Simulation summary

formula  space group  case  functional  remark  highest optical phonon frequency at Γ [cm⁻¹]
Ni3Zr5  P4/mmm, No. 123  lattice parameters set to Ti5Ni3 values  PBEsol  without LO-TO splitting  296
AlInZnS4  I-4, No. 82  +3% (100) biaxial strain, out-of-plane dimension fixed  r²SCAN  without LO-TO splitting  424
In5N2P2Sb  R3m, No. 160  -  r²SCAN  without LO-TO splitting  536
PdLi2O3  C2/m, No. 12  -  r²SCAN+D3(BJ)-ATM  without LO-TO splitting  593
ZnCuPtSr  R3m, No. 160  -  PET-OMat-S (machine-learned potential)  without LO-TO splitting  210
WMoRhPt  Pmmm  -  LDA  without LO-TO splitting  214
AlBa2AsO6  Fm-3m, No. 225  -  MACE-MPA-0 (machine-learned potential)  without LO-TO splitting  600
Ca2La4CoNi3  Cm  +1% biaxial strain in the (001) plane  r²SCAN  without LO-TO splitting  165